Simulation summary

beta-gallium oxide (C2/m), C-for-O substitution paired with a Ca-for-Ga substitution (CO–CaGa), charge 0, spin 1/2, on the O site with 3 Ga at a mean 1.91 Å and the Ga site with 6 O at a mean 2.00 Å, about C1 symmetry, nucleus: Ga with 6 O at 1.90 to 2.08 Å, 4.45 Å from the atom with the most spin | HSE06 (remark: the isotropic part lacks core polarization) | smallest-magnitude principal value of the ⁶⁹Ga hyperfine tensor: 19.3 MHz | ⁶⁹Ga principal hyperfine coupling constant (second largest in magnitude): 19.4 MHz | largest-magnitude principal value of the ⁶⁹Ga hyperfine tensor: 23.3 MHz
wurtzite GaN (P63mc), Mn on Ga's site next to Zn on Ga's site, charge 0, spin 3/2, about Cs symmetry, nucleus: Ga with 4 N at 1.93 to 1.97 Å, 3.17 Å from the atom with the most spin, mean of 2 alike | HSE06 (remark: the isotropic part lacks core polarization) | smallest-magnitude principal value of the ⁶⁹Ga hyperfine tensor: 29.2 MHz | ⁶⁹Ga principal hyperfine coupling constant (second largest in magnitude): 29.3 MHz | largest-magnitude principal value of the ⁶⁹Ga hyperfine tensor: 34.6 MHz
zinc-blende gallium arsenide, antisite Ga on the As sublattice paired with an As monovacancy (GaAs–VAs), charge +2, spin 1/2, about Cs symmetry, nucleus: Ga with 3 As at 2.43 to 2.47 Å and 1 Ga at 2.46 Å, 2.46 Å from the atom with the most spin, mean of 2 alike | HSE06 (remark: probably depends on the cell's size; the isotropic part lacks core polarization) | smallest-magnitude principal value of the ⁶⁹Ga hyperfine tensor: 227 MHz | ⁶⁹Ga principal hyperfine coupling constant (second largest in magnitude): 231 MHz | largest-magnitude principal value of the ⁶⁹Ga hyperfine tensor: 362 MHz